Computed values

crystal	case	functional	remark	energy change from the stoichiometric interface (relative to H2 at 0 K, uncorrected) [eV per H added]
ferroelectric o-phase (Pca21) Hf$_{0.5}$Zr$_{0.5}$O$_{2}$ (001) layer between two grounded N-terminated TiN (111) contacts	8 cation planes thick, ordered alloy, rock-salt TiN strained to fit the film, abrupt single-domain model, polarization counted from cubic fluorite, with 1/2 H added for each outermost cation at its top interface, polarized away from the top interface	RPBE on r²SCAN+rVV10 geometries	not checked against measurements; an electrode reconstructed; an electrode reconstructed in the reference capacitor; includes any change in the interface's reconstruction	-0.97
metal-ferroelectric-metal stack of (111)-oriented Pca2_1 Hf$_{0.5}$Zr$_{0.5}$O$_{2}$ and Ir(111) electrodes at zero bias	6 cation planes thick, ordered alloy, fcc Ir strained to fit the film, abrupt single-domain model, polarization counted from cubic fluorite, with 1/2 H added for each outermost cation at its top interface, polarized away from the top interface	RPBE on r²SCAN+rVV10 geometries	not checked against measurements; includes any change in the interface's reconstruction	-0.23